Computed values

HSEsol run on BiSrSbO6 (space group P312) (remark: doubtful: it includes the strain energy of another functional's geometry) finished: E_mix (ref. SrSb2O6 and SrBi2O6, both P-31m) = 3.925 meV/atom